First-principles data

crystal; space group; system; method; remark; result
LaIn0.375Sc0.625O3; Pnma; random mixed crystal; r2SCAN; -; "mixing energy 1.1 meV/atom; interaction parameter 0.024 eV per shared site; density 6.30 g/cm³; volume above Vegard's law 0.0 %"
Sc0.75Mn0.25S; Fm-3m; random mixed crystal; r2SCAN; -; "mixing energy 14.2 meV/atom; interaction parameter 0.152 eV per shared site; density 3.76 g/cm³; volume above Vegard's law 0.0 %"
Ba0.7Ca1.3CuO3; Immm; random mixed crystal; r2SCAN; -; "mixing energy 59.1 meV/atom; interaction parameter 0.780 eV per shared site; net spin moment 0.00 μB/atom; density 5.11 g/cm³; volume above Vegard's law 1.1 %"
Bi0.75Eu0.25VO4; I41/amd; random mixed crystal; r2SCAN; -; "mixing energy 0.6 meV/atom; interaction parameter 0.019 eV per shared site; net spin moment 0.25 μB/atom; density 6.03 g/cm³; volume above Vegard's law 0.0 %"
Cd0.5Zn0.5SnAs2; I-42d; random mixed crystal; r²SCAN+rVV10; -; "mixing energy 5.8 meV/atom; interaction parameter 0.093 eV per shared site; density 5.61 g/cm³; volume above Vegard's law 0.0 %"
SrMo0.5Ge0.5O3; P4/mmm; random mixed crystal; r²SCAN+U; -; "mixing energy -5.5 meV/atom; interaction parameter -0.111 eV per shared site; net spin moment 0.00 μB/atom; density 6.10 g/cm³; volume above Vegard's law 0.4 %"
CuIn0.5Rh0.5O2; R-3m; random mixed crystal; r2SCAN; -; "mixing energy 4.2 meV/atom; interaction parameter 0.067 eV per shared site; density 6.71 g/cm³; volume above Vegard's law -0.1 %"
Sr1.1Ba1.9V2O8; R-3m; random mixed crystal; r2SCAN; -; "mixing energy 8.7 meV/atom; interaction parameter 0.163 eV per shared site; density 4.92 g/cm³; volume above Vegard's law 0.4 %"
CuAlTe1.25S0.75; I-42d; random alloy; r²SCAN+rVV10; -; "mixing energy 53.2 meV/atom; interaction parameter 0.454 eV per shared site; density 4.86 g/cm³; volume above Vegard's law -0.2 %"
Cu2HgSnTe3S; I-42m; random alloy; r²SCAN+rVV10; -; "mixing energy 22.1 meV/atom; interaction parameter 0.236 eV per shared site; density 6.54 g/cm³; volume above Vegard's law -0.1 %"
SrAg0.733Cu0.267SF; P4/nmm; random alloy; r2SCAN; The cell didn't keep the structure that is given, since its atoms moved up to 1.4 Å from their sites, so its values are those of a distorted form; "mixing energy 1.6 meV/atom; interaction parameter 0.034 eV per shared site; density 5.19 g/cm³; volume above Vegard's law 2.7 %"
Ag1.25Cu0.75CdSiS4; Pmn21; random mixed crystal; r2SCAN; -; "mixing energy 9.8 meV/atom; interaction parameter 0.167 eV per shared site; density 4.46 g/cm³; volume above Vegard's law -0.2 %"
CuAl0.1Sc0.9O2; P63/mmc; random alloy; r2SCAN; -; "mixing energy 15.1 meV/atom; interaction parameter 0.669 eV per shared site; density 4.64 g/cm³; volume above Vegard's law 0.0 %"
Ta1.476V0.524C; P-3m1; random alloy; r2SCAN; -; "mixing energy 40.5 meV/atom; interaction parameter 0.314 eV per shared site; density 12.92 g/cm³; volume above Vegard's law 1.1 %"
Pb0.933Rh0.067Se; Fm-3m; random mixed crystal; r²SCAN+rVV10; -; "mixing energy 35.4 meV/atom; interaction parameter 1.136 eV per shared site; net spin moment 0.03 μB/atom; density 8.23 g/cm³; volume above Vegard's law 0.6 %"
Sr1.5Ca0.5SiO4; P21/c; random mixed crystal; r2SCAN; -; "mixing energy 9.5 meV/atom; interaction parameter 0.178 eV per shared site; density 4.26 g/cm³; volume above Vegard's law 0.3 %"
RhAl0.25Mn0.75; Pm-3m; random mixed crystal; r2SCAN; -; "mixing energy -17.1 meV/atom; interaction parameter -0.183 eV per shared site; density 9.08 g/cm³; volume above Vegard's law 0.1 %"
Ni0.25Mg1.75V2O7; P21/c; random alloy; r²SCAN+U; -; "mixing energy 0.1 meV/atom; interaction parameter 0.003 eV per shared site; density 3.51 g/cm³; volume above Vegard's law 0.0 %"
TiC0.733N0.267; Fm-3m; random alloy; r2SCAN; -; "mixing energy -34.6 meV/atom; interaction parameter -0.354 eV per shared site; density 5.04 g/cm³; volume above Vegard's law -0.1 %"
ZrFe0.5Co0.5Si; Pnma; random alloy; r2SCAN; -; "mixing energy 30.1 meV/atom; interaction parameter 0.361 eV per shared site; net spin moment 0.47 μB/atom; density 6.48 g/cm³; volume above Vegard's law -0.1 %"
Ca0.6Sr0.4Ni4O8; R-3m; random mixed crystal; r²SCAN+U; -; "mixing energy 3.2 meV/atom; interaction parameter 0.173 eV per shared site; net spin moment 0.00 μB/atom; density 4.39 g/cm³; volume above Vegard's law 0.1 %"
Zn1.8Mg0.2PN3; Cmc21; random mixed crystal; r2SCAN; -; "mixing energy 0.2 meV/atom; interaction parameter 0.006 eV per shared site; density 5.16 g/cm³; volume above Vegard's law 0.0 %"
Ge0.75Mg0.25Se; Immm; random mixed crystal; r²SCAN+rVV10; "The cell didn't keep the structure that is given, since the atoms of one kind of site moved 0.13 Å together, so its values are those of a distorted form; The semilocal gap was 0.16 eV narrower at other k-points than at the end members' valleys, so the gap is too wide by about that"; "mixing energy 50.3 meV/atom; interaction parameter 0.537 eV per shared site; density 5.22 g/cm³; volume above Vegard's law -2.7 %"
Mo1.5W0.5B; I4/mcm; random mixed crystal; r2SCAN; The cell didn't keep the structure that is given, since the atoms of one kind of site moved 0.18 Å together, so its values are those of a distorted form; "mixing energy -8.2 meV/atom; interaction parameter -0.066 eV per shared site; density 11.2 g/cm³; volume above Vegard's law 0.1 %"
Y5Si0.75Ga2.25; P63/mcm; random mixed crystal; r2SCAN; -; "mixing energy -11.5 meV/atom; interaction parameter -0.164 eV per shared site; net spin moment 0.02 μB/atom; density 4.98 g/cm³; volume above Vegard's law -0.5 %"
Ca4BiPO; I4/mmm; random alloy; r²SCAN+rVV10; -; "mixing energy 20.5 meV/atom; interaction parameter 0.287 eV per shared site; density 4.15 g/cm³; volume above Vegard's law 0.4 %"
Nb2.25Ta0.75B4; Immm; random mixed crystal; r2SCAN; -; "mixing energy -1.7 meV/atom; interaction parameter -0.021 eV per shared site; density 8.84 g/cm³; volume above Vegard's law 0.0 %"
Ni3Ge0.75Sn0.25; Pm-3m; random mixed crystal; r2SCAN; -; "mixing energy 11.3 meV/atom; interaction parameter 0.240 eV per shared site; density 9.47 g/cm³; volume above Vegard's law 0.2 %"
Nb0.233Zr0.767C; Fm-3m; random alloy; r2SCAN; -; "mixing energy -11.8 meV/atom; interaction parameter -0.132 eV per shared site; density 6.83 g/cm³; volume above Vegard's law -0.3 %"
Ta0.5Ti1.5GaC; P63/mmc; random mixed crystal; r2SCAN; -; "mixing energy -29.4 meV/atom; interaction parameter -0.314 eV per shared site; density 7.38 g/cm³; volume above Vegard's law -0.2 %"
GaTe0.5Se0.5; P63/mmc; random alloy; r²SCAN+rVV10; -; "mixing energy 15.4 meV/atom; interaction parameter 0.123 eV per shared site; density 5.18 g/cm³; volume above Vegard's law 1.1 %"
YV0.25Cr0.75O3; Pnma; random mixed crystal; r²SCAN+U; -; "mixing energy 1.6 meV/atom; interaction parameter 0.042 eV per shared site; net spin moment 0.00 μB/atom; density 5.68 g/cm³; volume above Vegard's law 0.0 %"